Relaxed structures from a DFT study of these cases, among others:
- the reaction SnH* + F* + H2(g) → SnH2* + HF(g) at a top Sn atom (originally bonded to 6 F) on SnF4(001)
- the reaction SnH2* + 2 F* → Sn vacancy + SnH2F2(g) at a top Sn atom (originally bonded to 6 F) on SnF4(001)
- the reaction Sn* + 4 F* → Sn vacancy + SnF4(g) at a top Sn atom (originally bonded to 6 F) on SnF4(001)
- the reaction Sn* + 4 F* + 2 H2(g) → Sn vacancy + SnH2F2(g) + 2 HF(g) at a top Sn atom (originally bonded to 6 F) on SnF4(001)
- the etch reaction SnF4(s) + 2 H2(g) → SnH2F2(g) + 2 HF(g) of bulk SnF4 (I4/mmm)
- the reaction SnH* + F* + SiH4(g) → SnH2* + SiH3F(g) at a top Sn atom (originally bonded to 6 F) on SnF4(001)
- the reaction Sn* + 4 F* + 2 SiH4(g) → Sn vacancy + SnH2F2(g) + 2 SiH3F(g) at a top Sn atom (originally bonded to 6 F) on SnF4(001)
- a top Sn atom (originally bonded to 6 F) carrying 1 H (the surface has 1 F fewer) on SnF4(001)

They can include metastable forms and reference structures, such as a clean host or a free molecule. Learned potentials proposed many of the starting structures, and made any amorphous part.

A slab (F118H2Sn30), relaxed in r2SCAN+rVV10 with the first 40 atoms held:
150
Lattice="12.8433 0 0 0.0001 12.8432 0 0 0 30" pbc="T T F"
F 6.421 -0.001 6
F 2.568 1.284 6
F 11.558 2.568 6
F 7.705 3.852 6
F 3.853 5.136 6
F 0 6.421 6
F 8.99 7.705 6
F 5.137 8.99 6
F 1.284 10.274 6
F 10.274 11.558 6
Sn 6.421 -0.001 7.871
F 4.495 0.642 7.851
F 10.916 0.641 7.852
Sn 2.568 1.284 7.872
F 0.641 1.926 7.852
F 7.064 1.926 7.851
Sn 11.558 2.568 7.872
F 3.21 3.21 7.852
F 9.632 3.211 7.852
Sn 7.705 3.852 7.872
F 5.779 4.495 7.852
F 12.201 4.494 7.852
Sn 3.852 5.137 7.872
F 1.926 5.779 7.852
F 8.348 5.779 7.852
Sn -0.001 6.421 7.871
F 4.495 7.063 7.851
F 10.916 7.063 7.852
Sn 8.99 7.705 7.872
F 0.642 8.347 7.852
F 7.063 8.348 7.852
Sn 5.137 8.989 7.872
F 3.21 9.632 7.852
F 9.633 9.632 7.852
Sn 1.284 10.274 7.872
F 5.779 10.916 7.852
F 12.201 10.916 7.852
Sn 10.274 11.558 7.872
F 1.927 12.2 7.852
F 8.348 12.2 7.852
F 0 -0.001 9.817
F 6.421 -0.001 9.759
F 2.574 1.278 9.762
F 8.985 1.284 9.817
F 5.136 2.563 9.817
F 11.553 2.566 9.761
F 1.286 3.845 9.811
F 7.7 3.846 9.762
F 3.855 5.132 9.761
F 10.267 5.135 9.811
F 0 6.421 9.761
F 6.421 6.421 9.817
F 2.576 7.707 9.811
F 8.988 7.71 9.761
F 5.142 8.996 9.762
F 11.557 8.997 9.811
F 1.289 10.276 9.761
F 7.706 10.278 9.818
F 3.857 11.558 9.818
F 10.268 11.563 9.762
Sn 0 -0.001 11.707
F 4.538 0.624 11.731
F 10.911 0.637 11.707
Sn 8.995 1.291 11.707
F 0.632 1.927 11.7
F 7.046 1.883 11.731
Sn 5.13 2.573 11.706
F 3.203 3.194 11.704
F 9.617 3.217 11.705
Sn 1.278 3.851 11.701
F 5.783 4.489 11.707
F 12.196 4.493 11.689
Sn 10.273 5.142 11.701
F 1.928 5.773 11.689
F 8.349 5.788 11.7
Sn 6.421 6.421 11.707
F 4.494 7.054 11.701
F 10.915 7.068 11.688
Sn 2.569 7.7 11.701
F 0.647 8.349 11.689
F 7.059 8.353 11.707
Sn 11.564 8.991 11.701
F 3.226 9.625 11.704
F 9.639 9.647 11.705
Sn 7.713 10.269 11.707
F 12.21 10.915 11.701
F 5.796 10.959 11.731
Sn 3.847 11.551 11.707
F 1.931 12.205 11.707
F 8.305 12.218 11.731
F 0 -0.001 13.593
F 8.936 1.262 13.597
F 5.159 2.514 13.597
F 11.506 2.578 13.633
F 1.267 3.857 13.588
F 3.842 5.084 13.633
F 10.279 5.153 13.588
F 0 6.42 13.627
F 6.421 6.421 13.593
F 2.564 7.689 13.588
F 9 7.759 13.633
F 11.575 8.985 13.588
F 1.339 10.264 13.633
F 7.684 10.329 13.597
F 3.907 11.58 13.597
F 2.556 1.282 13.656
F 7.704 3.865 13.655
F 5.139 8.979 13.658
F 10.285 11.56 13.657
H 6.423 12.84 13.951
F 0.602 1.929 15.491
Sn 11.537 2.584 15.527
F 5.762 4.491 15.55
F 12.205 4.498 15.537
Sn 3.837 5.114 15.527
F 1.922 5.783 15.537
F 8.352 5.819 15.49
Sn 0 6.421 15.519
F 4.491 7.023 15.489
F 10.921 7.059 15.536
Sn 9.006 7.727 15.527
F 0.638 8.343 15.536
Sn 1.306 10.258 15.527
F 12.241 10.912 15.487
Sn 6.421 -0.001 15.616
F 10.913 0.659 15.55
Sn 2.521 1.282 15.553
F 3.161 3.211 15.57
F 9.634 3.26 15.57
Sn 7.705 3.9 15.552
F 7.081 8.351 15.551
Sn 5.138 8.942 15.554
F 3.209 9.582 15.573
F 9.682 9.63 15.572
Sn 10.322 11.559 15.553
F 1.929 12.183 15.551
F 4.411 0.69 15.674
F 7.113 2.009 15.673
F 5.731 10.832 15.679
F 8.432 12.151 15.678
H 6.42 0.002 17.285
F 2.39 1.311 17.425
F 11.562 2.583 17.4
F 7.733 4.031 17.424
F 3.838 5.141 17.399
F 0 6.421 17.391
F 9.006 7.699 17.4
F 5.111 8.807 17.426
F 1.276 10.259 17.4
F 10.458 11.531 17.425
